Computed values

the reaction Ru(C6H6)(chd)* → Ru(chd)* + C6H6* on Ru(0001) precovered with 3.8 NH per nm², 1.59 nm² cell, chd: 1,3-cyclohexadiene / harmonic transition-state theory on rev-vdW-DF2 (remark: this method missed its lab check on clean surfaces' barriers; the path may rise further; any barrier to entering the layer is left out; only an estimate, as no saddle converged; may be too fast, as any rise to the separated fragments isn't counted) / log10 of the reaction probability per collision from the gas (300 °C, if the layer doesn't block it): -3.0
NH₃(ads) → NH₂(ads) + H(ads) on Mo(321) at a C precoverage of 9.0 nm⁻², supercell area of 1.11 nm² / harmonic transition-state theory on RPBE//rev-vdW-DF2 (remark: the surface itself rearranges; the search may have missed a lower arrangement of the layer; may include a further rebuilding of the surface; any barrier to entering the layer is left out) / log10 of the reaction probability per collision from the gas (300 °C, if the layer doesn't block it): -5.0
the reaction RhCl(PF3)2* → Rh(PF3)2* + Cl* on Rh(111) precovered with 6.4 Cl per nm², 1.57 nm² cell / harmonic transition-state theory on rev-vdW-DF2 (remark: this method missed its lab check on clean surfaces' barriers; any barrier to entering the layer is left out; may be too fast, as any rise to the separated fragments isn't counted) / log10 of the reaction probability per collision from the gas (300 °C, if the layer doesn't block it): 0.0
reaction Al(N(CH3)2)3* → Al(N(CH3)2)2* + N(CH3)2* on Al/Rh-terminated RhAl(110) precovered with 12.4 F per nm², supercell area of 1.77 nm² / harmonic transition-state theory on rev-vdW-DF2 (remark: this method missed its lab check on clean surfaces' barriers; the layer has a lower arrangement that the search missed; the surface itself rearranges; the layer rearranges into a lower form than its reference; may include a further rebuilding of the surface; may be too fast, as any rise to the separated fragments isn't counted) / log10 of the reaction probability per collision from the gas (300 °C, if the layer doesn't block it): 0.0
reaction Ir(EtCp)(chd)* → Ir(cyclo[C(CHCH3)CHCHCHCH])(chd)* + H* on Ir(111) precovered with 1.2 (EtCp) per nm², 1.61 nm² cell, chd: 1,3-cyclohexadiene / harmonic transition-state theory on RPBE//rev-vdW-DF2 (remark: any barrier to entering the layer is left out; may be too fast, as any rise to the separated fragments isn't counted) / log10 of the reaction probability per collision from the gas (300 °C, if the layer doesn't block it): -20.7
reaction Al(C2H5)3* → Al(C2H5)2* + C2H5* on Al/Ni-terminated NiAl(110) precovered with 5.3 C2H5 per nm², supercell area of 0.94 nm² / harmonic transition-state theory on RPBE//rev-vdW-DF2 (remark: counts from the reactant's rearranged layer; the top may be too high, as its layer is in a higher form than the reactant's; may be too fast, as any rise to the separated fragments isn't counted) / log10 of the reaction probability per collision from the gas (300 °C, if the layer doesn't block it): -44.5